Computed values

Crystal & Method & Remark & Result \\
\hline
amorphous (ZrO2)0.87(HfO2)0.13 & r2SCAN+rVV10 & a learned potential made the glass; this method failed its lab check; its conductivities tend to be low & Allen-Feldman thermal conductivity (600 K) 1.22 W/(m K) \\
amorphous (In2O3)0.537(SnO2)0.374(Al2O3)0.089 & r2SCAN+rVV10 & a learned potential made the glass; this method failed its lab check; its conductivities tend to be low & Allen-Feldman thermal conductivity (600 K) 0.878 W/(m K) \\
amorphous Ga30Si11Te59 & r2SCAN+rVV10 & a learned potential made the glass; this method failed its lab check; its conductivities tend to be low & Allen-Feldman thermal conductivity (100 K) 0.131 W/(m K); Allen-Feldman thermal conductivity (150 K) 0.138 W/(m K); Allen-Feldman thermal conductivity (200 K) 0.140 W/(m K); Allen-Feldman thermal conductivity (250 K) 0.141 W/(m K); Allen-Feldman thermal conductivity (400 K) 0.143 W/(m K); Allen-Feldman thermal conductivity (500 K) 0.143 W/(m K) \\
amorphous (HfO2)0.514(La2O3)0.215(Al2O3)0.174(BaO)0.097 & r2SCAN+rVV10 & a learned potential made the glass; this method failed its lab check; its conductivities tend to be low & Allen-Feldman thermal conductivity (600 K) 0.837 W/(m K) \\
amorphous Si0.69Mg0.23B0.08O1.603N0.084 & r2SCAN+rVV10 & a learned potential made the glass; this method failed its lab check; its conductivities tend to be low & Allen-Feldman thermal conductivity (600 K) 1.11 W/(m K) \\
amorphous (HfO2)0.431(Ta2O5)0.198(SiO2)0.371 & r2SCAN+rVV10 & a learned potential made the glass; this method failed its lab check; its conductivities tend to be low & Allen-Feldman thermal conductivity (600 K) 0.740 W/(m K) \\
amorphous (Ta2O5)0.429(SiO2)0.571 & r2SCAN+rVV10 & a learned potential made the glass; this method failed its lab check; its conductivities tend to be low & Allen-Feldman thermal conductivity (100 K) 0.339 W/(m K); Allen-Feldman thermal conductivity (150 K) 0.449 W/(m K); Allen-Feldman thermal conductivity (200 K) 0.526 W/(m K); Allen-Feldman thermal conductivity (250 K) 0.584 W/(m K); Allen-Feldman thermal conductivity (400 K) 0.691 W/(m K); Allen-Feldman thermal conductivity (500 K) 0.731 W/(m K) \\
amorphous (La2O3)0.393(TiO2)0.519(Y2O3)0.089 & r2SCAN+rVV10 & a learned potential made the glass; this method failed its lab check; its conductivities tend to be low & Allen-Feldman thermal conductivity (100 K) 0.405 W/(m K); Allen-Feldman thermal conductivity (150 K) 0.548 W/(m K); Allen-Feldman thermal conductivity (200 K) 0.651 W/(m K); Allen-Feldman thermal conductivity (250 K) 0.723 W/(m K); Allen-Feldman thermal conductivity (400 K) 0.835 W/(m K); Allen-Feldman thermal conductivity (500 K) 0.869 W/(m K) \\
amorphous As22Te17Se61 & r2SCAN+rVV10 & a learned potential made the glass; this method failed its lab check; its conductivities tend to be low & Allen-Feldman thermal conductivity (100 K) 0.129 W/(m K); Allen-Feldman thermal conductivity (150 K) 0.135 W/(m K); Allen-Feldman thermal conductivity (200 K) 0.137 W/(m K); Allen-Feldman thermal conductivity (250 K) 0.139 W/(m K); Allen-Feldman thermal conductivity (400 K) 0.140 W/(m K); Allen-Feldman thermal conductivity (500 K) 0.140 W/(m K) \\
amorphous (SnO2)0.537(In2O3)0.22(WO3)0.244 & r2SCAN+rVV10 & a learned potential made the glass; this method failed its lab check; its conductivities tend to be low & Allen-Feldman thermal conductivity (600 K) 0.775 W/(m K) \\
amorphous (Al2O3)0.431(Y2O3)0.195(HfO2)0.374 & r2SCAN+rVV10 & a learned potential made the glass; this method failed its lab check; its conductivities tend to be low & Allen-Feldman thermal conductivity (100 K) 0.402 W/(m K); Allen-Feldman thermal conductivity (150 K) 0.586 W/(m K); Allen-Feldman thermal conductivity (200 K) 0.728 W/(m K); Allen-Feldman thermal conductivity (250 K) 0.833 W/(m K); Allen-Feldman thermal conductivity (400 K) 1.01 W/(m K); Allen-Feldman thermal conductivity (500 K) 1.06 W/(m K) \\
amorphous (ZnO)0.523(SiO2)0.341(Ga2O3)0.136 & r2SCAN+rVV10 & a learned potential made the glass; this method failed its lab check; its conductivities tend to be low & Allen-Feldman thermal conductivity (100 K) 0.415 W/(m K); Allen-Feldman thermal conductivity (150 K) 0.533 W/(m K); Allen-Feldman thermal conductivity (200 K) 0.608 W/(m K); Allen-Feldman thermal conductivity (250 K) 0.658 W/(m K); Allen-Feldman thermal conductivity (400 K) 0.741 W/(m K); Allen-Feldman thermal conductivity (500 K) 0.769 W/(m K) \\